[r2SCAN+U] Mo2O4(P2O7) in Cc: formation energy per atom = -2.12 eV per atom
[r2SCAN+rVV10] MgZn₃Si₄P₈ in P4̄, #81: formation energy per atom = -0.41 eV per atom
[r2SCAN] CsTeO₃ in I4mm, #107: formation energy per atom = -1.32 eV per atom
[r2SCAN] Mg₆HfN₂ in P3̄m1, #164: formation energy per atom = -0.67 eV per atom
[r2SCAN] GeRuO₄ in Cmmm, #65: formation energy per atom = -1.45 eV per atom
[r2SCAN] BF3 in Pm-3m: formation energy per atom = -2.09 eV per atom
[r2SCAN+rVV10] Sr₄Au₂BiAs in P4/mmm, #123: formation energy per atom = -1.03 eV per atom
[r2SCAN] Ti₂Ru₃Ge in P3̄m1, #164: formation energy per atom = -0.79 eV per atom
[r2SCAN] K₂SiS₄ in P1̄, #2: formation energy per atom = -1.11 eV per atom
[PBEsol] Ti2MoC2O in P63/mmc: formation energy per atom = -1.24 eV per atom
[r2SCAN] Ag₃Cu₃V₂Te₈ in R3m, #160: formation energy per atom = -0.25 eV per atom
[r2SCAN+D4] Hf₄N₃F₂ in P3̄m1, #164: formation energy per atom = -2.25 eV per atom
[r2SCAN] GaSiCN in I2₁2₁2₁, #24: formation energy per atom = -0.49 eV per atom
[r2SCAN+rVV10] Zn7CoTe8 in Pmm2: formation energy per atom = -0.46 eV per atom
[r2SCAN+U] NaPb₂Mn₂V₃O₁₂ in I4₁/acd, #142: formation energy per atom = -2.21 eV per atom
[HSE06] HfTaO₃N in P2₁, #4: formation energy per atom = -2.78 eV per atom
[r2SCAN] GaAlO₃ in I4̄m2, #119: formation energy per atom = -2.51 eV per atom
[r2SCAN] Zr₂MoC₃ in Immm, #71: formation energy per atom = -0.62 eV per atom
[r2SCANh] LiHfO(AsO4) in Pnma: formation energy per atom = -2.51 eV per atom
[r2SCAN] Ga₂BP₃N₈ in R3, #146: formation energy per atom = -0.63 eV per atom
[r2SCAN] spinel MnRh₂O₄: formation energy per atom = -1.25 eV per atom
[r2SCAN] SnMo2O8 in P213: formation energy per atom = -1.98 eV per atom
[r2SCAN] Au3InO6 in C2/m: formation energy per atom = -0.60 eV per atom
[r2SCAN] NaNbO2 in P63/mmc: formation energy per atom = -2.49 eV per atom
[r2SCAN+rVV10] Ge₇As₇P₂₄ in P1̄, #2: formation energy per atom = 0.00 eV per atom
[r2SCAN] NiPdSi₂ in Pmc2₁, #26: formation energy per atom = -0.48 eV per atom
[r2SCAN] V₂MoN₃ in P6̄m2, #187: formation energy per atom = -1.05 eV per atom
[r2SCAN+rVV10] PtHf₂Se₂ in I4/mmm, #139: formation energy per atom = -1.14 eV per atom
[r2SCAN+D4] thorium disulphide in P6₃/mmc, #194: formation energy per atom = -1.85 eV per atom [experiment: ThS2 (Pnma): formation enthalpy = -626.3 kJ/mol (298 K)]
[r2SCAN] Ag₂InGaTe₂Se₂ in Pc, #7: formation energy per atom = -0.44 eV per atom
[r2SCAN] PdP in P6₃/mmc, #194: formation energy per atom = -0.25 eV per atom
[r2SCAN] MgHf₃C₂N₂ in R3̄m, #166: formation energy per atom = -1.34 eV per atom